Formula	Case	Method	Remark	Result
a free-standing (-111) film of 5 cation layers cut from monoclinic (P21/c) HfO2	with 1 NH3 taken up on each face per 44 Å² cell	r2SCAN+rVV10	not checked against measurements	mean cation Bader charge in cation layer 1 (counted from the surface, mean of both faces) 2.63 e; mean cation Bader charge in cation layer 2 (counted from the surface, mean of both faces) 2.66 e; mean cation Bader charge in cation layer 3 (counted from the surface, mean of both faces) 2.66 e
a free-standing (100) film of 8 cation layers cut from cubic (fluorite, Fm-3m) CeO2	bare	r2SCAN+rVV10	not checked against measurements	mean cation Bader charge in cation layer 1 (counted from the surface, mean of both faces) 2.32 e; mean cation Bader charge in cation layer 2 (counted from the surface, mean of both faces) 2.38 e; mean cation Bader charge in cation layer 3 (counted from the surface, mean of both faces) 2.38 e; mean cation Bader charge in cation layer 4 (counted from the surface, mean of both faces) 2.38 e
a free-standing (011) film of 8 cation layers cut from polar orthorhombic (Pca21) ZrO2	polar axis c, with 1 × (O replaced by 2 F) on each face per 38 Å² cell, faces named by its polarization as cut	r2SCAN+rVV10	not checked against measurements; the film left that phase as it relaxed, and what it became depends on the search	mean cation Bader charge in cation layer 1 (counted from the polarization's positive face) 2.66 e; mean cation Bader charge in cation layer 2 (counted from the polarization's positive face) 2.69 e; mean cation Bader charge in cation layer 3 (counted from the polarization's positive face) 2.68 e; mean cation Bader charge in cation layer 4 (counted from the polarization's positive face) 2.68 e; mean cation Bader charge in cation layer 5 (counted from the polarization's positive face) 2.69 e; mean cation Bader charge in cation layer 6 (counted from the polarization's positive face) 2.68 e
freestanding (100)-oriented brookite (Pbca) TiO<sub>2</sub> film 6 cation layers thick	ε<sub>∥</sub> = -2% (biaxial), both faces clean, (hkl) in the 9.2 × 5.4 × 5.1 Å setting	r2SCAN+rVV10	not checked against measurements	mean cation Bader charge in cation layer 1 (counted from the surface, mean of both faces) 2.24 e; mean cation Bader charge in cation layer 2 (counted from the surface, mean of both faces) 2.35 e; mean cation Bader charge in cation layer 3 (counted from the surface, mean of both faces) 2.35 e